Calculations on the reaction Zr(cyclo[C(CH3)CHCCHCH])(MeCp)* → Zr(MeCp)* + cyclo[C(CH3)CHCCHCH]* on Al-terminated D023-ZrAl3(110) with harmonic transition-state theory on r2SCAN+rVV10//rev-vdW-DF2 (remark: the same calculation in rev-vdW-DF2 missed its lab check on barriers; an adsorbate's ring lies on the surface, and has nearly left its metal; the saddle has no imaginary mode on a rigid slab; the barrier may be too low, as DFT didn't follow the whole path; DFT didn't follow the whole path) yield a log10 of the rate constant of the forward reaction in s⁻¹ at 200 °C of -0.3, a log10 of the rate constant of the forward reaction in s⁻¹ at 300 °C of 2.1 and a log10 of the rate constant of the forward reaction in s⁻¹ at 400 °C of 3.8.
With r2SCAN ΔSCF on r2SCAN+rVV10 geometries, we obtain for an O atom (bonded to H and C; donating an H bond to O) of intact adsorbed hexafluoroacetylacetone (enol) on amorphous Al2O3 with 7.2 F per nm² (coverage 0.90 per nm²) (remark: not checked against measurements; one small patch, and a learned potential made the glass; the surface is metastable, as it has a lower form) a ΔEB(O 1s) relative to O bonded to H and C in the free Hhfac molecule of 0.14 eV, an initial-state part of the O 1s shift (relative to O bonded to H and C in gaseous Hhfac) of 1.25 eV and a final-state (screening) part of the O 1s shift (relative to O bonded to H and C in gaseous Hhfac) of -1.11 eV.
Calculations on the aqueous cleavage of the Si-Sb bond of SiF3-SbH2 (a cluster model of antimony-doped silicon) by water (+3 explicit H2O, pure H2O, associative) with r2SCAN-D4/SMD//B3LYP-D4 (remark: this method missed its lab check) yield a Gibbs free energy of activation ΔG‡ at 25 °C for the greatest climb from the reactants or any previously reached minimum of 55.1 kJ mol⁻¹ and a log10 of the per-bond transition state theory rate in s⁻¹ at 25 °C in pure H2O of 3.1.
With rev-vdW-DF2, we obtain for an ordered monolayer of the carboxylic acid C9H18O2 (R-COOH → RCOO* + ½ H2, R = octyl) on bare RuAl(110) (3.19 molecules per nm², 2 per cell) (remark: this kind of calculation missed its lab check; r2SCAN+rVV10's magnetism here may be an artefact; such tilts were far too large) an average chain tilt angle with respect to the surface normal of 56.5 °.
Calculations on Ru substituting for In (RuIn) in bixbyite indium sesquioxide in Ia3̄ (on In bonded to 6 O at 2.18 Å on average, magnetization 2 μB per cell at charge +1 and 1 μB per cell at charge 0) with DD-r2SCAN (remark: the carrier changes its orbital on the way; a real capture probably passes through an excited state; the host also self-traps holes; from an extrapolated curve; such barriers missed their lab check, and real ones can be far lower) yield a classical thermal barrier for hole capture from the 1D configuration-coordinate model, starting charge state 0 of 1.50 eV.
With r2SCAN with half a core hole, we obtain for an O atom (neighbours In at 2.04 Å (which has 4 O), In at 2.14 Å (6 O), In at 2.22 Å (6 O)) in amorphous In-Ga oxide (In:Ga = 2:1) (defect-free, quenched sample 6, rearranged to a lower form, 1 eV broadening, energy scale calibrated to ZnO's measured peak) (remark: not checked against measurements; a learned potential made the glass) an oxygen K-edge photoabsorption cross section at peak 1 of 3 of 1.26 Mb, a maximum cross-section σ_max of O K-edge absorption peak 2 of 3 of 0.91 Mb and an oxygen K-edge X-ray absorption cross section at peak 3 of 3 of 0.51 Mb.
Calculations on Pca2₁ Hf₀.₇₅Zr₀.₂₅O₂ with 12.5% Sc on cation sites, compensated by vacancies on 3.12% of O sites (unstressed, one Hf₂₁Zr₇Sc₄O₆₂ special quasi-random structure, single-domain, long axis labelled 1, positive 3 along the polarization relative to the fluorite parent phase) with r2SCAN+rVV10 (remark: not checked against measurements) yield a 31 component of the piezoelectric strain tensor d of 3.4 pm/V, a 32 component of the piezoelectric strain tensor d of -4.5 pm/V, a 15 component of the piezoelectric strain tensor d of 1.8 pm/V and a 24 component of the piezoelectric strain tensor d of 11.1 pm/V.
With RPBE//rev-vdW-DF2, we obtain for Ni(acac)2 adsorbed on Al-terminated Ni2Al3(10-11) (acac: acetylacetonate) (remark: the same calculation in rev-vdW-DF2 missed its lab check on binding energies) a harmonic Gibbs free energy of adsorption at 10 Pa and 200 °C of -1.60 eV, a harmonic Gibbs free energy of adsorption at 10 Pa and 300 °C of -1.29 eV and a harmonic Gibbs free energy of adsorption at 10 Pa and 400 °C of -0.98 eV.